DFT results

Crystal & Space group & Case & Theory & Remark & Result \\
\hline
LaRuGa5 & P4/mmm & - & GGA-PBEsol & without LO-TO splitting & highest zone-center phonon 237 cm⁻¹ \\
Ag2CaGe2 & #139 & -1% uniaxial strain along [110] & HSE & - & lowest optical phonon at the zone centre (negative if imaginary) 66.87 cm⁻¹ \\